HgCu<sub>2</sub>GeS<sub>2</sub>Te<sub>2</sub> (Fmm2), in the Cu<sub>2</sub>HgSnS<sub>2</sub>Te<sub>2</sub> lattice by HISS (remark: doubtful) => calculated VBM–CBM gap 0.96 eV
Sr2ScSbO6 (I4/m), +0.8% biaxial strain in the (110) plane by r²SCAN (remark: without LO-TO splitting) => highest Γ-point phonon frequency 775 1/cm
beta-ZrSi (Cmcm), +1% biaxial strain in the (010) plane by LAK => N(E) within ~0.2 eV of E<sub>F</sub> 0.275 states/eV per atom
HfCs<sub>2</sub>Br<sub>5</sub>I (I4mm), [110] axis strained uniaxially by -1% by r²SCAN => length of lattice vector a 7.867 Å, lattice parameter c 11.17 Å, ρ<sub>calc</sub> 4.665 g/cm3, nearest-neighbor distance averaged over all atoms 2.935 Å, distance from hafnium to the closest atom in its first coordination shell 2.611 Å, maximum first-shell bond length around hafnium 2.877 Å
Zn<sub>2</sub>BeMgTe<sub>4</sub> (R3m) by GGA-PBEsol (remark: without LO-TO splitting) => highest Γ-point phonon frequency 468 1/cm
Nb<sub>3</sub>TiC<sub>2</sub> (P3m1) by WC => N(E) within ~0.2 eV of E<sub>F</sub> 0.752 states/eV per atom
BeCu2SnTe4 (I-42m) by GGA-PBEsol (remark: without LO-TO splitting) => highest Γ-point phonon frequency 476 1/cm
VMgSi (P4/nmm), under 4 GPa pressure by HSE12s+SOC => calculated VBM–CBM gap 0.00 eV
FeNi5 (P4/mmm) by DFT-LDA (remark: doubtful: it includes the strain energy of another functional's geometry) => E<sub>f</sub> 0.01 eV/atom
ordered GdCoSi<sub>2.5</sub>Ge<sub>0.5</sub> (Amm2) by HSE03 => calculated VBM–CBM gap 0.00 eV
GaZnAu<sub>2</sub>La (I-4m2) by GGA-PBEsol => lowest ω<sub>opt</sub>(Γ) (< 0 if imaginary) 40.05 1/cm
Tl2GaAl2N5 (I-4m2) by r²SCAN (remark: doubtful: two programs disagree under PBEsol) => E<sub>f</sub> -0.34 eV/atom
FeK<sub>2</sub>GeTe<sub>4</sub> (I-42m) by M06-SX => mean atomic volume 32.8 A^3/atom
Zn<sub>2</sub>AgSrSi<sub>2</sub> (P-3m1) by PET-OMat-S (machine-learned potential) => E<sub>f</sub> -0.12 eV/atom
AcZn2PN4 (I-42m), +2.25% biaxial strain in the (100) plane by GGA-PBEsol => strain energy per atom 8.386 meV per atom, ⟨σ<sub>∥</sub>⟩ (tension positive) 4.656 GPa
Sn<sub>2</sub>ZrS<sub>4</sub>Se<sub>2</sub> (P3m1), under 1 GPa pressure by r²SCAN+D3(BJ) => lowest ω<sub>opt</sub>(Γ) (< 0 if imaginary) 25.11 1/cm
Au<sub>9</sub>Pd<sub>2</sub>Li (P-3m1) by MACE-MPA-0 (machine-learned potential) => lowest ω<sub>opt</sub>(Γ) (< 0 if imaginary) 46.92 1/cm
ordered ZnS<sub>0.25</sub>Se<sub>0.75</sub> (P3m1) by GGA-PBEsol => mean atomic volume 21.6 A^3/atom
PtK<sub>4</sub>P<sub>2</sub>S<sub>8</sub> (P-1) by GGA-PBEsol (remark: doubtful) => harmonic mean of the directional hole effective masses 2.796 m_e
GaInS<sub>2</sub>Se (Cmc2<sub>1</sub>), [010] axis strained uniaxially by -1.5% by evGW@r²SCAN => calculated VBM–CBM gap 2.75 eV
Ni2PdIn (P4/mmm) by HSE (remark: doubtful: it relaxed to a cell whose proportions differ from the given one's by over 8%) => magnetic moment per atom 0.39 μ_B/atom
Sn<sub>2</sub>Pt<sub>3</sub>Sr (P6/mmm) by rSCAN => N(E) within ~0.2 eV of E<sub>F</sub> 0.644 states/eV per atom
rhombohedral trinickel carbide by r²SCAN => length of lattice vector a 4.551 Å, lattice parameter c 12.82 Å, ρ<sub>calc</sub> 8.149 g/cm3, nearest-neighbor distance averaged over all atoms 1.867 Å [experimental value: a = 4.583, c = 12.99 Å (trigonal); Ni3C (trigonal, R-3c): density = 7.957 g/cm³]
CdI2-type hafnium(IV) sulfide, under 3 GPa pressure by B3LYP => calculated lowest direct bandgap 3.007 eV